First-principles data

Q: What does r²SCAN give for a near-interface O vacancy with added NH, for a-SiO2 on a-InGaZnO4 (3.3 Å from interface 1 on the amorphous InGaZnO4 side) (remark: one site in one model; a metastable level in HSE06; the glass itself may hold the carrier; the same calculation in HSE06 missed its lab check)?
A: The (+1/0) charge transition level above the VBM of amorphous InGaZnO4 is 0.29 eV.

Q: What does HISS give for oxygen vacancy with incorporated hydrogen near the interface between amorphous Al2O3 and the amorphous InGaZnO4 beneath it (1.4 Å from interface 2 on the amorphous Al2O3 side) (remark: one site in one model; the passivant doesn't stay bonded at the defect; includes a wider rearrangement of the stack; its depth differs with its charge; the same calculation in HSE06 missed its lab check)?
A: The (+3/+1) charge transition level above the VBM of amorphous InGaZnO4 is 3.28 eV.